Simulation summary

We ran DD-PBE0 on HSE06 geometries on Lu_Hf–Cu_i in monoclinic HfO2 (charge +1, spin 1/2, about C1 symmetry) and found that its net spin on all the Cu atoms is 0.62 electrons, its net spin on all the Hf atoms is -0.01 electrons, its net spin on all the Lu atoms is 0.00 electrons and its net spin on all the O atoms is 0.39 electrons.
We ran hybrid DFT (HSE06) on the point defect Cu_Hf in tetragonal HfSiO4 (space group I4_1/amd) (charge -2, spin 1/2, about C2v symmetry) and found that its net spin on all the Cu atoms is 0.85 electrons, its net spin on all the Hf atoms is 0.00 electrons, its net spin on all the O atoms is 0.14 electrons and its net spin on all the Si atoms is 0.01 electrons.